We ran HSE06 on Pb4SSeTe2 in Pmm2 (remark: doubtful: the step to a band edge, which was taken from another method's bands, may not hold here) and found that its calculated band gap is 1.0 eV.